Simulation summary

At the AM05 level, ordered Sn0.125Ge0.25Si0.625 (Cm, #8) shows a volume per atom of 22.6 Å3/atom.

At the PET-OMat-S (machine-learned potential) level, PbSn4Se5 (I4/mmm) shows a volume per atom of 28.3 Å3/atom.

At the SevenNet-0 (machine-learned potential) level, ZnCdAl4O8 (F-43m) shows an E_form of -2.55 eV per atom.

At the PET-OMAD-S (machine-learned potential) level, CuPt-type In0.5Al0.5P shows a volume per atom of 22.8 Å3/atom.

At the r2SCAN+rVV10 level, As2O3 (Fdd2) (remark: doubtful: it includes the strain energy of another functional's geometry) shows an E_form of -1.31 eV per atom. When As2O3 (phase not stated) is measured, the formation enthalpy is -157 kcal/mol (298 K).

At the DFT (LDA) level, the (010) surface of AlGaAs2 (Cm) (7.9 Å film) shows a mean distance to the closest neighbouring atom of 2.410 Å, a height difference between the highest and lowest nuclei in the film of 6.425 Å and a shortest nearest-neighbor distance of 2.390 Å.

According to DFT-PBE, the (110) surface of Ca4O5Zn (I4/m, #87) (15.9 Å thick) has a mean distance to the closest neighbouring atom of 2.238 Å, a height difference between the highest and lowest nuclei in the film of 14.55 Å and a shortest nearest-neighbor distance of 2.050 Å.

According to DFT (LDA), A15 GeTa3 (remark: doubtful) has a D(E) averaged from about 0.4 eV below to about 0.4 eV above E_F of 0.910 states/eV per atom.

According to WC+SOC, Au (I4/mmm, #139) has a D(E) averaged from about 0.2 eV below to about 0.2 eV above E_F of 0.299 states/eV per atom and an avg. Fermi velocity v_F of 13.07 10⁵ m/s.

According to DFT (r2SCAN), Hf2ZrCN2 (P3m1) has a D(E) averaged from about 0.4 eV below to about 0.4 eV above E_F of 0.272 states/eV per atom.

At the DFT-PBE level, the (11-20) surface of hcp Al (9.9 Å thick) shows a mean distance to the closest neighbouring atom of 2.776 Å, a height difference between the highest and lowest nuclei in the film of 8.395 Å and a shortest nearest-neighbor distance of 2.754 Å.

According to PBE+D3(BJ), a sheet of SSeTi (P-3m1, #164) (2L) has a conduction band minimum below the vacuum level of 5.83 eV.